{"compound": "Al2BaGe2", "space_group": "Pnma", "system": "r2SCAN structure, axes b < a < c", "method": "r2SCAN", "remark": "its Fermi surface is small, so slight doping could change this greatly", "mean Fermi velocity vF [×10⁵ m/s]": 3.40}
{"compound": "In9Ni4Y11", "space_group": "Cmmm", "system": "r2SCAN structure, axes c < a < b", "method": "HSE06", "mean Fermi velocity vF [×10⁵ m/s]": 4.58}